First-principles data

compound	symmetry	functional	remark	calculated VBM–CBM gap [eV]
C14H20N2O10	P-1, no. 2	r2SCAN+rVV10	-	2.89
Y2Co2Te	P63/mmc, no. 194	r2SCAN	-	0.00
CaGeO3 wollastonite	P-1	GW (G0W0@r2SCAN)	-	6.58
Tl2AgScF6	I4/m	r2SCAN	-	3.01
TmFe5P3	Pnma, no. 62	r2SCAN	4f levels left out	0.00
TiMnRh2	P4/mmm, no. 123	r2SCAN	-	0.00
Ag2CuGaF6	P21/c	r2SCAN	-	0.00
LiCaAs	Pnma, no. 62	GW (G0W0@r2SCAN)	-	2.40